Calculated properties

DFT-r2SCAN predicts that AlN (P63mc, #186) (wurtzite structure, in hydrostatic tension) has a lowest vibrational frequency of a small supercell at 12% average linear strain (rigid translations removed, imaginary shown as negative) of 4.68 THz.
DFT-r2SCAN predicts that TiN (Fm-3m, #225) (in tension along [111], other stresses relaxed) (remark: past the first instability in r2SCAN) has a min. phonon freq. (17.5% tensile strain, small-supercell q-points, excl. Γ acoustic modes, imaginary if < 0) of -2.21 THz, a min. phonon freq. (20% tensile strain, small-supercell q-points, excl. Γ acoustic modes, imaginary if < 0) of -3.26 THz, a min. phonon freq. (22.5% tensile strain, small-supercell q-points, excl. Γ acoustic modes, imaginary if < 0) of -4.80 THz, a min. phonon freq. (25% tensile strain, small-supercell q-points, excl. Γ acoustic modes, imaginary if < 0) of -7.33 THz and a min. phonon freq. (37.5% tensile strain, small-supercell q-points, excl. Γ acoustic modes, imaginary if < 0) of -13.78 THz.
DFT-r2SCAN gives Ru (P63/mmc, #194) (under a constant hydrostatic pressure of 4 GPa, in shear on (0001) along [1-100], other stresses relaxed, stress and strain counted from the hydrostatic state) a lowest phonon frequency on a small supercell's q-grid at shear strain γ = 12.2% (zone-center acoustic modes omitted, negative for an unstable mode) of 2.86 THz.
DFT-r2SCAN gives InP (F-43m, #216) (in shear on (111) along [-1-12], other stresses relaxed) a lowest phonon frequency on a small supercell's q-grid at shear strain γ = 21% (zone-center acoustic modes omitted, negative for an unstable mode) of 1.49 THz and a lowest phonon frequency on a small supercell's q-grid at shear strain γ = 28% (zone-center acoustic modes omitted, negative for an unstable mode) of 1.22 THz.
DFT-r2SCAN predicts that PtAl2 (Fm-3m, #225) (fluorite-type structure, in tension along [111], other stresses relaxed) has a min. phonon freq. (10% tensile strain, small-supercell q-points, excl. Γ acoustic modes, imaginary if < 0) of 1.26 THz and a min. phonon freq. (15% tensile strain, small-supercell q-points, excl. Γ acoustic modes, imaginary if < 0) of 0.29 THz.
DFT-r2SCAN predicts that CaF2 (Fm-3m, #225) (fluorite-type structure, in tension along [100], other stresses relaxed) has a min. phonon freq. (10% tensile strain, small-supercell q-points, excl. Γ acoustic modes, imaginary if < 0) of 0.77 THz.
DFT-r2SCAN predicts that CoSi2 (Fm-3m, #225) (fluorite-type structure, under a constant hydrostatic pressure of 8 GPa, in shear on (001) along [110], other stresses relaxed, stress and strain counted from the hydrostatic state) (remark: past the first instability in r2SCAN) has a lowest phonon frequency on a small supercell's q-grid at shear strain γ = 14% (zone-center acoustic modes omitted, negative for an unstable mode) of -2.19 THz, a lowest phonon frequency on a small supercell's q-grid at shear strain γ = 15.8% (zone-center acoustic modes omitted, negative for an unstable mode) of -2.43 THz, a lowest phonon frequency on a small supercell's q-grid at shear strain γ = 21% (zone-center acoustic modes omitted, negative for an unstable mode) of -3.07 THz and a lowest phonon frequency on a small supercell's q-grid at shear strain γ = 35% (zone-center acoustic modes omitted, negative for an unstable mode) of -4.99 THz.
DFT-r2SCAN predicts that LiTaO3 (R3c, #161) (LiNbO3-type structure, in uniaxial strain normal to (0001), lateral lattice held) (remark: past the first instability in r2SCAN) has a min. phonon freq. (12% tensile strain, small-supercell q-points, excl. Γ acoustic modes, imaginary if < 0) of 2.47 THz and a min. phonon freq. (16.8% tensile strain, small-supercell q-points, excl. Γ acoustic modes, imaginary if < 0) of 0.52 THz.